Task: estimate the BEEF-vdW result for Nb2CSe2 (R-3m, #166) (in the unit cell of Nb2CS2).
Answer: near-Fermi-level density of states (DOS, window half-width ≈ 0.2 eV) 0.242 states/eV per atom